vdW-DF predicts that Ti6C3N2 [C2/m] (-2% biaxial strain in the (010) plane) has a calculated band gap of 0.0 eV.

MACE-MPA-0 (machine-learned potential) predicts that Ti₄RuZn [No. 123] has a volume of 16 Å³/atom.

PET-OMat-S (machine-learned potential) gives Sc₂Ir₂Zn [No. 71] a formation energy of -0.8 eV/atom.

DFT (PBEsol) gives RbMg4As3 [P4/mmm] an elastic constant C13 of 9.28 GPa, an elastic constant C33 of 39.62 GPa, an elastic constant C44 of 6.23 GPa and a Poisson's ratio (Hill average) of 0.264.

DFT (PBEsol) predicts that Cd₄MnSe₄Te [No. 82] (remark: doubtful: the gap is so narrow that the bands may be inverted) has an electron effective mass of 0.03 m_e.

r2SCAN meta-GGA gives Fe4SiGe3 [Im-3m] a lattice constant a of 5.654 Å, a density of 8.623 g/cm³ and a mean distance to the nearest neighbour of 2.448 Å.

BEEF-vdW gives Ba₅AuZn₄ [No. 123] (ε_[100] = +0.75%, uniaxial) a density of states within about 0.2 eV of the Fermi level of 0.924 states/eV per atom.

PBE0 predicts that zinc dichloride [No. 58] has a calculated smallest direct gap of 5.490 eV.